Calculated properties

Calculations on orthorhombic La7In3N2 [Cmmm] with DFT (r2SCAN) yield an absorption cross section per unit volume of a small sphere in water from 400 to 700 nm of 22 μm²/μm³ and an absorption cross section per unit volume of a small sphere in water from 700 to 1350 nm of 4.6 μm²/μm³.
Calculations on monoclinic MgSnSb [P21/m] with r²SCAN+rVV10 yield an ε2^inter(0.5 eV) of 19, an ε2^inter(0.75 eV) of 12, an ε2^inter(1 eV) of 8.5, an ε2^inter(1.25 eV) of 9.0, an ε2^inter(1.5 eV) of 13 and an ε2^inter(2 eV) of 16.
Calculations on monoclinic LiYW2O8 (lithium yttrium tungstate) [P2/c] with DFT (r2SCAN) yield a B/G ratio of 2.43, a longitudinal wave velocity of 4.60 km/s, a transverse sound velocity of 2.37 km/s, an average elastic wave velocity vm of 2.66 km/s, a Debye temperature of 344 K and a lower limit of lattice thermal conductivity of 0.98 W m⁻¹ K⁻¹.
Calculations on monoclinic Tl2AcNp3O12 [C2/m] with r²SCAN+U yield a magnetic moment of 0.0 μB per atom.
With DFT (r2SCAN), we obtain for orthorhombic Pt2Cu2P [Ccc2] an ε2^inter(0.5 eV) of 48, an ε2^inter(0.75 eV) of 34, an ε2^inter(1 eV) of 28, an ε2^inter(1.25 eV) of 21, an ε2^inter(1.5 eV) of 18 and an ε2^inter(2 eV) of 17.
With DFT (r2SCAN), we obtain for trigonal Rb2IrF6 [P-3m1] an electron effective mass of 27.00 m₀.
Calculations on SrLa2YRu [P4/mmm] with DFT (r2SCAN) yield a dip position in the reflection spectrum of 620 nm and a minimum reflectance of the dip of 46 %.
With DFT (r2SCAN), we obtain for hexagonal HfRhPt [P63/mmc] an atomic volume of 16 Å3/atom.